DFT results

r²SCAN predicts that Si substituting for Ti at the (113) twin boundary in C54 TiSi2 (2.79 solute atoms per nm², with a the shortest axis and c the longest) has a shortest Si-Si distance of 2.51 Å, a shortest Si-Ti distance of 2.64 Å, a Bader charge of the Si solute of -0.28 e and an expansion normal to the boundary, relative to the clean one of -0.04 Å.